{"compound": "La6CuAuAl6Si4", "space_group": "P-62m, hexagonal", "method": "HSE06", "near-Fermi-level density of states (DOS, window half-width ≈ 0.4 eV) [states/eV per atom]": 0.351}